First-principles data

tantalum tungsten telluride (TaWTe₄) [P-6m2, #187] was studied in rev-vdW-DF2, where its unit-cell edge length a equals 3.604 angstrom and its lattice parameter c equals 13.96 angstrom.
platinum palladium silicide (PtPdSi) [F-43m, #216] was studied in r2SCAN, where its unit-cell edge length a equals 5.694 angstrom.
cubic HfO₂ was studied in PBE, where its unit-cell edge length a equals 5.072 angstrom, its volumetric mass density equals 10.71 g/cm3, its avg. NN distance r_NN equals 2.196 angstrom and its average distance from Hf to its 8 nearest neighbors equals 2.196 angstrom. As measured, it has a = 5.12 Å (fluorite) and a density of 10.3 g/cm³ (fluorite, high-temperature phase).
ordered GaAs₀.₇₅P₀.₂₅ [Cm, #8] was studied in PBEsol, where its unit-cell edge length a equals 14.71 angstrom, its b-axis lattice constant equals 3.954 angstrom and its lattice parameter c equals 6.838 angstrom.
TiSnSe4 [Imma] was studied in PBE, where its unit-cell edge length a equals 7.151 angstrom, its b-axis lattice constant equals 7.898 angstrom, its lattice parameter c equals 11.01 angstrom, its volumetric mass density equals 5.156 g/cm3, its avg. NN distance r_NN equals 2.615 angstrom and its minimum interatomic distance equals 2.578 angstrom.
ZnAg₃ intermetallic [P6₃/mmc, #194] was studied in r2SCAN, where its unit-cell edge length a equals 5.709 angstrom, its lattice parameter c equals 4.668 angstrom, its volumetric mass density equals 9.802 g/cm3, its avg. NN distance r_NN equals 2.828 angstrom and its minimum interatomic distance equals 2.822 angstrom.
BiSeCl [Pnma, #62] was studied in PBE (remark: doubtful: this method may have relaxed the cell to another structure than the given one), where its unit-cell edge length a equals 12.89 angstrom, its b-axis lattice constant equals 4.158 angstrom, its lattice parameter c equals 7.804 angstrom, its volumetric mass density equals 5.137 g/cm3, its avg. NN distance r_NN equals 2.861 angstrom and its minimum interatomic distance equals 2.817 angstrom.
Within r2SCAN, an In_Mg center (site 3 of 3) in ordered MgSe₀.₄Te₀.₆ [C2/m, #12] (1 in 15) is found to have a unit-cell edge length a of 7.092 angstrom, a b-axis lattice constant of 4.095 angstrom, a lattice parameter c of 16.84 angstrom, a mean dopant–neighbour distance over the 6 closest atoms of 2.977 angstrom and a volumetric strain based on volume per atom of 1.489 %.